DFT results

Crystal  Symmetry  System  Functional  Remark  Result  experiment
SrMo₂O₁₆P₄  P2₁/c  -  r2SCAN  -  theoretical band gap Eg 1.73 eV  -
NdGeF  Cmcm  -  r2SCAN  -  E_f -2.42 eV per atom  -
chalcopyrite AlAgTe₂  -  -  Boltzmann equation in r²SCAN  -  wave-like tunneling fraction of the lattice thermal conductivity at 300 K from the Boltzmann transport equation with r2SCAN 4.89 %; anisotropy factor κ_lat(max)/κ_lat(min) at T = 300 K from the BTE with the r2SCAN meta-GGA 1.05; κ_lat along the lowest-conductivity axis (T = 300 K, BTE, r²SCAN) 1.59 W/m·K; mean fractional phonon linewidth at T = 300 K from r²SCAN Boltzmann transport calculations 2.55 %; isotropic average of the lattice thermal conductivity tensor at 300 K (Boltzmann transport, r2SCAN meta-GGA) 1.64 W/m·K  -
Al2SnTe  I-42d  -  HSEsol  -  theoretical smallest direct gap 1.65 eV; theoretical fundamental gap including spin–orbit effects 1.38 eV; mass density 4.21 g cm⁻³; signed distance to the hull of all other phases (positive above) 72 meV/atom  -
MgCu₂SiSeS₃  Pmn2₁  -  r²SCAN+rVV10 with independent particles and HSE06's gap, at 589 nm  -  double refraction at 589 nm (if that is longer than the direct-gap wavelength) 0.111; real part of the refractive index at 589 nm (provided the direct gap exceeds the photon energy) 2.58  -
CdAlSbTe  R3m  -  HSE06+D3  -  magnetic moment per atom 0.00 μB/atom  -
ScRbO₂  P6₃/mmc  -  r2SCAN  -  E_f -2.94 eV per atom  -
Mn5Sn7  I4mm  -  r2SCAN  -  mean atomic volume 21.2 Å³/atom  -
Rb2MgGeTe4  I-42m  -  r2SCAN  -  mass density 4.50 g cm⁻³; signed distance to the hull of all other phases (positive above) -12 meV/atom; cohesive energy 2.88 eV per atom  -
Zn₅La₄Sr  P4/mmm  -  r²SCAN+rVV10  the magnetic order is undecided  largest atomic magnetic moment 0.07 Bohr magnetons; μ_0M_s 0.00 T; magnitude of the spin polarisation P at the Fermi energy 1 %; min(E_non-FM) − EFM 1 meV per magnetic atom  -
Al₂GaMn  I4/mmm  (110) surface  r2SCAN  -  E_surf 1.13 J/m^2  -
C-type La₂O₃  -  -  r2SCAN  -  theoretical smallest direct gap 4.05 eV  La2O3 (C-form, Ia-3): optical gap 5.6 eV (film, onset of strong absorption, UV absorption edge)